CuZrSiAs (space group P4/nmm, No. 129), +2% (001) biaxial strain
functional: PBE
electronic density of states near the Fermi level (within about 0.2 eV): 0.175 states/eV per atom
strain energy: 8.931 meV atom⁻¹
average in-plane stress (σ_xx + σ_yy)/2 (tensile > 0): 4.190 GPa

Mn3ISn2N (space group R3m)
functional: SevenNet-l3i5 (machine-learned potential)
remark: doubtful: it relaxed to a cell whose proportions differ from the given one's by over 8%; without LO-TO splitting
highest Γ-point phonon frequency: 780 cm⁻¹

Zr2TiPb3O9 (space group Cmmm, No. 65), P = 3 GPa
functional: r2SCAN+rVV10
remark: doubtful
m_h* (harmonic average over directions): 0.494 m_e

Sc4YAl2N7 (space group R3m), at 12 GPa
functional: PBE
length of lattice vector a: 3.104 Å
lattice parameter c: 52.96 Å
D_calc: 4.744 g/cm^3
mean nearest-neighbour (NN) spacing: 2.171 Å
minimum first-shell coordination distance d_min of Al: 2.103 Å
maximum first-shell Al–neighbour separation r_max: 2.106 Å